* Bi3SbO2S4 (space group Cm): DFT (PBEsol) conduction-band effective mass 0.41 mₑ
* O8Si3Sn (space group P2/m): r2SCAN meta-GGA cell volume per atom 8.8 Å3/atom
* Ga2O5Zn2 (space group R3m), +1.5% (10-10) biaxial strain: r2SCAN meta-GGA lowest optical-branch frequency at the BZ center (negative for an imaginary mode) 64.35 cm⁻¹
* Al2MgSe4 (space group I-42m): DFT-LDA harmonic mean of the directional hole effective masses 0.905 mₑ